Computed values

| compound | symmetry | case | functional | remark | result |
|---|---|---|---|---|---|
| bare amorphous HfO2 | - | O atom (in C2H5O; bonded to C, and to Hf of the surface; accepting an H bond from O) of reacted EtOH (split into C2H5O (on Hf) and H (on O)), coverage 0.84 per nm² | PBEsol ΔSCF on r2SCAN+rVV10 geometries | its lab check passed, but had no case like this; one small patch, and a learned potential made the glass; other products may be lower | core-level O 1s binding energy (from the vacuum level of the adsorbate-free surface, calibrated to one measured line) 536.54 eV; core-level O 1s binding-energy shift (relative to the substrate's own line) 0.77 eV |
| Ge(001)-(2×1)-H surface | - | reaction SiHCl3(g) + H* → SiHCl2* + HCl(g) (exchange with a surface group; the two bonds swap partners) at a surface Ge atom, 2.56 nm² supercell | rev-vdW-DF2//r2SCAN+rVV10 | not checked against measurements | activation barrier (from the adsorbed state) 1.56 eV; transition-state energy (relative to the separated reactants) 1.30 eV; reverse barrier (from the adsorbed products) 1.10 eV; overall barrier (largest rise from any state to a later one, desorption included) 1.56 eV |
| tetragonal SrTiO₃ | - | Cr(Ti) center, spin-polarized, total moment 1 μB at charge state +1 and 2 μB at charge state 0 | HISS + one-dimensional multiphonon theory with HSE06 coupling | the carrier changes its orbital on the way; depends on the cell's size; may include a distortion of the host itself; other routes probably dominate; such values missed their lab check badly, and real capture can be far faster | direct multiphonon capture cross-section at 300 K (electron capture at charge +1) 3e-22 cm² |
| ZrCp(NMe2)3 adsorbed on GaN(0001), with OH on three in four of the top Ga atoms and H2O on the rest | - | coverage 0.95 × 10¹⁴ cm⁻², molecular state | ωB97M-V//r2SCAN+rVV10 | not checked against measurements; the slab has an unscreened polarization field; the surface is metastable, as it has a lower form | adsorption energy (negative if bound) -0.93 eV |
| Ti₄₅Si₃₀C₂₅ (amorphous) | - | melt-quench model | DFT-PBEsol | some light atoms bonded to each other; a learned potential made the glass | typical distance from C to the nearest C 2.80 Å; typical distance from C to the nearest Si 1.99 Å; typical distance from C to the nearest Ti 2.06 Å; typical distance from Si to the nearest Si 2.45 Å; typical distance from Si to the nearest Ti 2.54 Å; typical distance from Ti to the nearest Ti 2.83 Å |
| uncoated rutile-phase SnO₂(110) | - | ordered monolayer of the carboxylic acid C7H6O2 (R-COOH → RCOO* + H*, R = phenyl, H* on a surface anion), molecular coverage 2.33 nm⁻², 1 per periodic cell | r2SCAN+rVV10 on rev-vdW-DF2 geometries | this kind of calculation missed its lab check; sensitive to the slab's thickness; such changes were mostly too negative | change in work function on coating (the step in the vacuum level, with no band bending) -2.57 eV |
| 2H-MoS2 (P63/mmc) with As on 1.56% of the S sites (5.8×10²⁰ cm⁻³) | - | bulk layered crystal, periodic array of neutral dopants, at the undoped r2SCAN+rVV10 lattice, no spin-orbit coupling | LAK on r2SCAN+rVV10 geometries | not checked against measurements | calculated band gap of the undoped host 1.080 eV |
| AlN(0001) with 2.0 × 10¹⁴ HCl/cm² adsorbed on an initial termination of 75% Al–NH₂ and 25% Al–NH₃ | - | 1.00 nm² supercell | r2SCAN+rVV10 | a rebuilt layer, which a real surface needn't reach; from a provisional projection; the polar slab has an unscreened field | mean ICOHP of the intact back bonds to Al before the modification (surface N bonded to 1 H of the added atoms) -5.73 eV; mean ICOHP of the intact back bonds to Al after the modification (surface N bonded to 1 H of the added atoms) -5.57 eV |
| Ru2Al3 | I4/mmm | Hf on Ru's site, rich limits set by the pure elements or spontaneous vacancies, ignoring other compounds | RPBE on r2SCAN geometries | not checked against measurements | solution energy (Ru-rich, Hf from bulk Hf) 1.40 eV; solution energy (Al-rich, Hf from bulk Hf) -0.29 eV |
| polar orthorhombic (Pca21) ZrO₂ with Sr on 3.12% of the cation sites and Nb on 6.25% of the cation sites | - | zero external stress, random alloy modelled by one Zr₂₉Nb₂SrO₆₄ SQS | hybrid DFT (HSE06) | not checked against measurements | mean optical permittivity 4.72 |
| gallium zinc oxide (amorphous, 1 Ga per 2 Zn) | - | O atom (bonded to 1 Ga and 2 Zn; 2.97 Å from the defect) at interstitial H (charge -1; as H on metal; nearest metals Zn at 1.6 Å, Zn at 1.6 Å, Ga at 3.0 Å, Zn at 3.5 Å and Zn at 3.6 Å) | DFT (r2SCAN) | such values missed their lab check; a learned potential made the glass; usually not the lowest form at this charge; includes a lasting rearrangement of the glass | quadrupole coupling C_Q of ¹⁷O 4.32 MHz; field-gradient asymmetry η 0.56 |
| RhAl | Pm-3m | P migration by the interstitial mechanism | PBEsol + harmonic transition-state theory on rescaled r2SCAN geometries and vibrations | not checked against measurements; the small cell strains the interstitial, raising its energy; the small cell strains the saddle, raising its energy; most of the impurity would be trapped at vacancies, so a measured diffusivity would be lower | log10 of the diffusivity in m²/s (100 °C) -14.8; log10 of the diffusivity in m²/s (400 °C) -11.3; log10 of the diffusivity in m²/s (800 °C) -9.6; activation energy of diffusion (Arrhenius slope at 400 °C) 0.59 eV; log10 of the diffusion prefactor D0 in m²/s (400 °C) -6.9 |